{"compound": "SrCu2GeS4", "space_group": "P3221, no. 154", "system": "(10-11) slab", "method": "DFT-r2SCAN", "remark": "on (10−11), nearest to S", "r2SCAN E_act for H2_ads dissociation [eV]": 1.53, "dissociative adsorption barrier of gas-phase H2 (r2SCAN) [eV]": 1.412, "E_TS(H2 dissociation, r²SCAN) [eV]": 1.41}